DFT results

According to BEEF-vdW, Al2PtNiCo3Ti3 [No. 8] (-3.6% uniaxial deformation along [010]) has a mean density of states in a window of roughly ±0.2 eV centred on E_F of 0.776 states/eV per atom, a spin polarization P close to the Fermi level of 5.01 % and a maximum local spin moment of 1.004 μ_B.

At the HSE06 level, AlAg5 [No. 65] (in the Pt5Al lattice) shows a mean density of states in a window of roughly ±0.2 eV centred on E_F of 0.233 states/eV per atom.

According to r²SCAN, TaNb2N3 [Immm] (at 6 GPa) has a mean density of states in a window of roughly ±0.2 eV centred on E_F of 0.432 states/eV per atom.

According to WC, RbGeO [I4/mmm] has a mean density of states in a window of roughly ±0.2 eV centred on E_F of 0.187 states/eV per atom.

At the WC level, CuAg7 [No. 225] shows a mean density of states in a window of roughly ±0.2 eV centred on E_F of 0.286 states/eV per atom.

According to SOGGA, AlAu2Zr [No. 194] ((0001)-plane biaxial strain: -0.8%) has a mean density of states in a window of roughly ±0.2 eV centred on E_F of 0.497 states/eV per atom, a total energy per atom referenced to zero strain of 2.042 meV/atom and a ⟨σ_∥⟩ (tension positive) of -2.298 GPa.

At the MS1 level, CuRuP [No. 216] (in the RuPtP lattice) shows a mean density of states in a window of roughly ±0.2 eV centred on E_F of 0.522 states/eV per atom and a Fermi-surface average of v_F of 5.964 10⁵ m/s.

According to SOGGA11, Mg2PdH4 [I4/mmm] has a mean density of states in a window of roughly ±0.2 eV centred on E_F of 0.125 states/eV per atom, a G_H of 38.87 GPa, a Hill-averaged Young's modulus of 97.80 GPa, an elastic constant C11 of 111.1 GPa, an elastic constant C12 of 58.46 GPa and an elastic constant C13 of 26.46 GPa.

According to LDA, Sn4AuNi2 [No. 166] ((11-20)-plane biaxial strain: +3.6%) has a mean density of states in a window of roughly ±0.2 eV centred on E_F of 0.417 states/eV per atom.

At the r²SCAN level, Ba3BiAs4 [Immm] (+1.5% uniaxial strain along [001]) (remark: doubtful) shows a mean density of states in a window of roughly ±0.2 eV centred on E_F of 0.308 states/eV per atom.

According to r²SCAN, SnRuLa3 [No. 221] (external pressure of 4 GPa) has a mean density of states in a window of roughly ±0.2 eV centred on E_F of 0.494 states/eV per atom.

According to PBEsol, Pd3Zr [No. 221] (in the YPd3 lattice) has a mean density of states in a window of roughly ±0.2 eV centred on E_F of 0.531 states/eV per atom, a Fermi-surface average of v_F of 2.193 10⁵ m/s, a Voigt-Reuss-Hill Poisson ratio ν_VRH of 0.288, a longitudinal wave velocity of the polycrystalline aggregate of 4.779 km s⁻¹, a speed of sound (shear waves, polycrystal) of 2.607 km s⁻¹ and a Debye temperature derived from elastic moduli of 338.8 K.

At the r²SCAN level, Ga3AsSb2 [No. 8] shows a mean density of states in a window of roughly ±0.2 eV centred on E_F of 0.364 states/eV per atom.

At the LDA level, body-centered cubic platinum shows a mean density of states in a window of roughly ±0.2 eV centred on E_F of 0.948 states/eV per atom and a Fermi-surface average of v_F of 6.907 10⁵ m/s.

At the MS0 level, Rh3P2 [P-4m2] shows a mean density of states in a window of roughly ±0.2 eV centred on E_F of 0.459 states/eV per atom.

At the v2-sregTM level, Mn2AgSnSe4 [I-42m] shows a mean density of states in a window of roughly ±0.2 eV centred on E_F of 0.565 states/eV per atom and a maximum local spin moment of 4.157 μ_B.

At the WC level, NiPtBa2Sb2 [No. 187] shows a mean density of states in a window of roughly ±0.2 eV centred on E_F of 0.961 states/eV per atom, a maximum local spin moment of 0.000 μ_B and a spin polarization P close to the Fermi level of -10.19 %.

According to LDA, VPt2Se3Te3 [Cm] has a mean density of states in a window of roughly ±0.2 eV centred on E_F of 0.573 states/eV per atom, a spin polarization P close to the Fermi level of 62.29 % and a maximum local spin moment of 1.732 μ_B.

According to PBEsol, SnCu3 [No. 194] (remark: doubtful) has a mean density of states in a window of roughly ±0.2 eV centred on E_F of 0.289 states/eV per atom.

At the AM05 level, GaZr3N [No. 63] (-1% uniaxial deformation along [001]) shows a mean density of states in a window of roughly ±0.2 eV centred on E_F of 0.605 states/eV per atom.

According to r²SCAN, Ag7Ge [No. 225] ((001)-plane biaxial strain: +0.5%) has a mean density of states in a window of roughly ±0.2 eV centred on E_F of 0.263 states/eV per atom, a total energy per atom referenced to zero strain of 0.181 meV/atom and a ⟨σ_∥⟩ (tension positive) of 0.377 GPa.

At the r2SCAN+SOC level, Ag3Pt2Sc2Hf [No. 38] (external pressure of 10 GPa) shows a mean density of states in a window of roughly ±0.2 eV centred on E_F of 0.498 states/eV per atom.

According to r²SCAN, Pt2Ag3Ti3 [No. 166] has a mean density of states in a window of roughly ±0.2 eV centred on E_F of 1.027 states/eV per atom.

At the mTASK level, Ag2SmGe2 [No. 139] ((001)-plane biaxial strain: -2%) shows a mean density of states in a window of roughly ±0.2 eV centred on E_F of 1.242 states/eV per atom, a spin polarization P close to the Fermi level of 81.07 % and a maximum local spin moment of 5.455 μ_B.

At the PBEsol level, Re3Ge [No. 223] shows a mean density of states in a window of roughly ±0.2 eV centred on E_F of 0.921 states/eV per atom.

According to HSE06, HgCd2SeTe2 [No. 44] (in the Pb2HgSeTe2 lattice) (remark: doubtful: a control may not isolate what it is meant to, or may not be quite as described) has a mean density of states in a window of roughly ±0.2 eV centred on E_F of 0.306 states/eV per atom.

At the r2SCAN+rVV10 level, Pd5Mo [No. 65] shows a mean density of states in a window of roughly ±0.2 eV centred on E_F of 0.798 states/eV per atom.

According to r²SCAN, CuNi4Sc [No. 216] has a mean density of states in a window of roughly ±0.2 eV centred on E_F of 1.009 states/eV per atom.

According to r²SCAN, PbAu [No. 194] has a mean density of states in a window of roughly ±0.2 eV centred on E_F of 0.324 states/eV per atom, a Fermi-surface average of v_F of 12.22 10⁵ m/s, a G_H of 16.39 GPa, a Hill-averaged Young's modulus of 45.54 GPa, an elastic constant C11 of 80.21 GPa and an elastic constant C12 of 62.11 GPa.

According to r2SCAN+D3(BJ), Hf3SeTe5 [No. 156] has a mean density of states in a window of roughly ±0.2 eV centred on E_F of 0.168 states/eV per atom.

According to PBEsol, CoIr2Nb [No. 123] has a mean density of states in a window of roughly ±0.2 eV centred on E_F of 0.526 states/eV per atom, a Fermi-surface average of v_F of 4.788 10⁵ m/s and an energy per atom referenced to the Cmcm structure of 12.26 meV/atom.

According to r2SCAN+rVV10, BaAg4As2 [No. 166] has a mean density of states in a window of roughly ±0.2 eV centred on E_F of 0.090 states/eV per atom.